DFT results

amorphous SiO2 with 4.1 OH per nm², reaction O-H* + MoF6 → O-MoF5* + HF at a full inhibitor layer of acetylacetone (enol) (bound by Hacac → C5H7O2* + H*; 0.7 per nm²), 1.45 nm² cell / r²SCAN+rVV10 (remark: one patch of a glass that a learned potential made; the slab has a lower form) / reacting H-F distance at the transition state: 1.49 Å / reacting Mo-O distance at the transition state: 2.02 Å / d(O–H)_TS, shortest of 3 reacting pairs: 1.02 Å / TS O–H distance (reacting, longest of 3): 1.49 Å / reacting Mo-F distance at the transition state: 2.01 Å